r2SCAN run on fluorine-modified reconstructed m-HfO2(001), with O replaced by 2 F (2.8 per 100 Å²), recoil ejection of HfF from the surface, HfF with its bridging ligands kicked collectively along the outward normal, 4 Hf–O + 1 Hf–F + 1 F–Hf bonds to the surface, Hf depth 1.21 Å below the top atom, cell area 1.06 nm², 0 K (remark: not checked against measurements) finished: frozen-fragment dissociation energy for loss of neutral HfF = 20.22 eV
r2SCAN+rVV10 run on amorphous SiO2 with 4.1 OH per nm², band of the symmetric Si-O stretch of OH bonded to Si (mixed with the Si-O stretch of OH bonded to Si; bend of OH bonded to Si; one mode per cell) at the reacting site before the step O-H* + SiMe3Cl → O-SiMe3* + HCl, 1.5 nm² cell (remark: one small patch, and a learned potential made the glass) finished: average length of the stretching bonds = 1.611 Å, interatomic force constant along the bond axis, from the Cartesian Hessian = 28.9 eV/Å², contribution of the assigned motion to the band = 27 %